Calculated properties

Ra2NiScPO3 (P4/nmm), V_{O}[0] | r2SCAN meta-GGA | change in net spin moment caused by a single vacancy 0.91 Bohr magnetons
Na5GeAs3 (P21/c) | r2SCAN meta-GGA | rigidity modulus 16 GPa | Young's modulus (Y) 41 GPa
MgCN2 (R-3m) | r2SCAN+U, scaled to measurement | Mn²⁺ emission energy (r2SCAN+U) 1.74 eV
PtC8S4F12 (P21/c) | r2SCAN+D4 | enthalpy of formation -1.10 eV atom⁻¹
Tb2Tl (P63/mmc), no spin | r2SCAN meta-GGA | enthalpy of formation -0.38 eV atom⁻¹
Nb3W5 (R3m) | r2SCAN meta-GGA | density 15.05 g/cm^3 | energy relative to the most stable decomposition products -1 meV atom⁻¹ | E_coh 7.45 eV atom⁻¹ | DOS at the Fermi level 0.44 per eV per atom
GeSb4S8 (F-43m) | r2SCAN+rVV10 | bulk modulus B 42 GPa
Cu2CdSnTeSe3 (Cm) | HSE06 hybrid DFT | calculated energy band gap 0.57 eV
CuNiSe2 (P3m1), (10-11) face, slab: large | RPBE | RPBE Ead(OH) 1.18 eV | RPBE Ead(OOH) 4.44 eV | RPBE adsorption energy difference (OH minus OOH) -3.26 eV
MgSc2S4 thiospinel | r2SCAN+rVV10 | rigidity modulus 29 GPa | Young's modulus (Y) 76 GPa
CrBe7Sn8Sb16 (I-4) | HSEsol | calculated energy band gap 0.00 eV
SrAl3Si (I4mm), (001) surface, slab: large | RPBE | RPBE ΔE_ads(*Cl) -2.238 eV